Calculated properties

Ga4PNSb2 (Amm2); r2SCAN; E$_{form}$ -0.1 eV/atom
RbAgAu$_{2}$Se$_{2}$ (C2/m); PBEsol; E$_{form}$ -0.4 eV/atom
YLaRu$_{2}$Sn$_{2}$ (P4mm); r2SCAN; resistivity ρ at 300 K 60 μΩ-cm
Sc2InYN4 (P2/m); PBEsol; ρ$_{calc}$ 5.900 g/cm^3; average distance from each atom to its closest neighbor 2.272 Å; cell parameter a 5.620 Å; unit-cell parameter b 3.273 Å; lattice parameter c 5.688 Å; β (conventional cell) 109.9 deg